{"formula": "ordered Ga0.5Al0.5Se0.875S0.125", "sg": "P3m1", "xc": "PET-MAD-S 1.6+D3(BJ) (machine-learned potential)", "remark": "without LO-TO splitting", "ω_max(Γ) [1/cm]": 446}
{"formula": "PaRu2In", "sg": "Fm-3m", "case": "biaxially strained by +0.8% in the (001) plane", "xc": "rVV10", "remark": "doubtful: the average over energy may be far from the value at the Fermi level itself, and can even change the other way", "mean density of states in a window of roughly ±0.2 eV centred on EF [states/eV per atom]": 1.004, "mean Fermi velocity ⟨vF⟩ [10⁵ m/s]": 1.365}
{"formula": "LaY3Zn3Ga", "sg": "R-3m", "case": "R-3m order with 50% unlike pairs", "xc": "BEEF-vdW", "remark": "doubtful: it includes the strain energy of another functional's geometry", "heat of formation [eV/atom]": -0.42}
{"formula": "Cr7Al", "sg": "I4/mmm", "xc": "SOGGA", "mean density of states in a window of roughly ±0.2 eV centred on EF [states/eV per atom]": 0.755}
{"formula": "HfSnPt2S8", "sg": "C2/c", "xc": "PBEsol", "V/N [Å³/atom]": 21.0}
{"formula": "Pr2Hf2O5S2", "sg": "I4/mmm", "xc": "MACE-MPA-0 (machine-learned potential)", "lowest ω_opt(Γ) (< 0 if imaginary) [1/cm]": 47.18}
{"formula": "Ba2Pt2Au2BiAsSb2", "sg": "Pm", "xc": "r2SCAN", "V/N [Å³/atom]": 25.2}
{"formula": "calcium astatide (CaAt2)", "sg": "P-3m1", "case": "biaxially strained by +1% in the (0001) plane", "xc": "PBEsol", "calculated lowest direct bandgap [eV]": 2.824}